Simulation summary

Q: What does r2SCAN give for vacant N site near the junction of Si3N4 with the (001) surface of Si (3.7 Å into the amorphous Si3N4 from interface 1, total charge +2, reaction: H in the N vacancy → the vacancy + H on a nearby anion) (remark: one path at one site in one model; more than one step, with one saddle converged; the products have a lower arrangement; only H's modes are counted; not checked against measurements)?
A: The ZPE correction to the forward barrier (H) is -0.082 eV, the ZPE(TS) − ZPE(initial state), D isotope is -0.058 eV, the ΔE_ZPE,rev (H) is -0.152 eV, the ZPVE correction to the reverse reaction barrier with D is -0.108 eV, the ΔZPE of reaction for H is 0.071 eV and the reaction ZPE change, products minus reactants, with D is 0.050 eV.

Q: What does ωB97X-D3(BJ) give for the gas-phase reaction Hf(N(CH3)2)4 + cyclo[NHSiH2NHSiH2] → Hf(NHSiH2NHSiH2N(CH3)2)(N(CH3)2)3 (second reactant: a molecular model of a silazane ring of two Si; surface modeled: silicon nitride) (remark: the new group bends back onto the metal, which a surface may not allow; a structure keeps a stray imaginary mode; the bond is only partly broken in the product)?
A: The ΔS_rxn at 298 K and 1 bar is -207.8 J/(mol K) and the zero-point energy correction to the reaction enthalpy is 13.6 kJ/mol.

Q: What does ωB97M-V//ωB97X-D3(BJ) give for the decomposition of gaseous NI2⁻ (loosely associated fragments) into neutral NI and the I⁻ anion (remark: not checked against measurements)?
A: The 0 K dissociation energy is 0.66 eV.

Q: What does ωB97M(2)//PBE0-D3(BJ) give for the gas-phase reaction Al(iPr-amd)3 + H2O → Al(OH)(iPr-amd)2 + HiPr-amd (iPr-amd: N,N'-diisopropylacetamidinato) (remark: not checked against measurements)?
A: The reaction enthalpy at 298 K is -2.3 kJ/mol.